Calculated properties

| Compound | Symmetry | Functional | Result |
|---|---|---|---|
| ordered LaPd$_2$Sn$_{1.5}$Ge$_{0.5}$ | No. 115 | DFT-r2SCAN | resistivity times mean free path along worst axis 31.5 ×10⁻¹⁶ Ω m² |
| GaPt$_2$YGe | No. 129 | DFT-r2SCAN | colour CIELAB (L*) 80; colour CIELAB (a*) 0.00; colour CIELAB (b*) 16; colour CIELAB (C*) 16 |